Simulation summary

gallium(II) sulfide [No. 166], P = 4 GPa | mBEEF | hole mass (harmonic mean over directions) 0.408 m_e
cadmium telluride [No. 136], shear strain of +3.38% between the [001] and [110] directions | DFT-r2SCAN | hole mass (harmonic mean over directions) 0.286 m_e | energy relative to the unstrained cell 1.379 meV/atom | shear stress 0.353 GPa; vs experiment: unstrained CdTe (F-43m): hole mass = 0.63 m_e
cubic barium titanate, (001)-plane biaxial strain: -1.6% | DFT-r2SCAN (remark: doubtful) | hole mass (harmonic mean over directions) 1.194 m_e | energy relative to the unstrained cell 7.865 meV/atom
KCO₂H [No. 63] | DFT-PBEsol | hole mass (harmonic mean over directions) 2.276 m_e | median energy of the optical transitions 11.89 eV
Al₆Si₅ [No. 167], P = 20 GPa | SCAN | hole mass (harmonic mean over directions) 0.364 m_e
Mg₃GeS₂Se₂ [No. 65] | DFT-r2SCAN | hole mass (harmonic mean over directions) 0.478 m_e | median energy of the optical transitions 4.916 eV
Mg₄RbSb₃ [No. 123], uniaxial strain ∥ [001]: -1% | DFT-r2SCAN | hole mass (harmonic mean over directions) 0.557 m_e | energy relative to the unstrained cell 0.325 meV/atom | uniaxial stress, positive in tension -0.334 GPa
Na2Li4Ac2BiSb3 [Cm] | DFT-PBEsol | hole mass (harmonic mean over directions) 0.240 m_e